DFT results

Q: What does r2SCAN give for LaIr₃Si₂ (Imma)?
A: The 3p orbital population per Si atom (occupied states) is 2.8 and the silicon 3p band centre (filled states only, Fermi level at zero) is -4.79 eV.

Q: What does r2SCAN give for Fe₅Co₆Ga (Immm)?
A: The 3d orbital population per Fe atom (occupied states) is 6.6, the iron 3d band centre (filled states only, Fermi level at zero) is -3.46 eV, the 3d orbital population per Co atom (occupied states) is 7.8, the cobalt 3d band centre (filled states only, Fermi level at zero) is -2.72 eV, the 4s orbital population per Ga atom (occupied states) is 1.3 and the gallium 4s band centre (filled states only, Fermi level at zero) is -7.86 eV.